Boltzmann transport in two models of scattering (r2SCAN's bands fitted to HSE06's, with spin-orbit coupling) gives La5Ge3N (P63/mcm) (temperature: 300, bands: hse06, doping: 20) a dual-sign Seebeck coefficient at 300 K of 0.0 μV K⁻¹.
Boltzmann transport in two models of scattering (r2SCAN's bands fitted to HSE06's, with spin-orbit coupling) predicts that Hf4Te3Se5 (Pm) (temperature: 300, bands: hse06, doping: 20) has a dual-sign Seebeck coefficient at 300 K of 249 μV K⁻¹.
Boltzmann transport in two models of scattering (r2SCAN's bands fitted to HSE06's, with spin-orbit coupling) gives RbInSn3Ge2 (Cmc21) (temperature: 300, bands: hse06, doping: 19) a dual-sign Seebeck coefficient at 300 K of 0.0 μV K⁻¹.
Boltzmann transport in two models of scattering (r2SCAN's bands fitted to HSE06's, with spin-orbit coupling) predicts that SrSnSb2 (I-42d) (temperature: 300, bands: hse06, doping: 20) has a dual-sign Seebeck coefficient at 300 K of 0.0 μV K⁻¹.
Boltzmann transport in two models of scattering (r2SCAN's bands fitted to HSE06's, with spin-orbit coupling) predicts that PbSnPoTe (R3m) (temperature: 300, bands: hse06, doping: 20) has a dual-sign Seebeck coefficient at 300 K of 0.0 μV K⁻¹.
Boltzmann transport in two models of scattering (r2SCAN's bands fitted to HSE06's, with spin-orbit coupling) predicts that La2GeTe (R-3m) has a dual-sign Seebeck coefficient at 300 K of -17 μV K⁻¹.
Boltzmann transport in two models of scattering (r2SCAN's bands fitted to HSE06's, with spin-orbit coupling) gives HfS (hafnium monosulfide) (I41md) a dual-sign Seebeck coefficient at 300 K of 0.0 μV K⁻¹.
Boltzmann transport in two models of scattering (r2SCAN's bands fitted to HSE06's, with spin-orbit coupling) gives PbBiSbTe (R3m) (temperature: 300, bands: hse06, doping: 19) a dual-sign Seebeck coefficient at 300 K of 29 μV K⁻¹.